DFT results

Compound & Case & Functional & Remark & Silicon vacancy migration barrier in the [001] direction [eV] \\
\hline
Si self-diffusion along the Σ5 (310)[001] symmetric tilt grain boundary in diamond-cubic Si & net charge 0 e & DFT-PBEsol & not checked against measurements; not relaxed in its magnetic state; a lower path may exist & 1.71 \\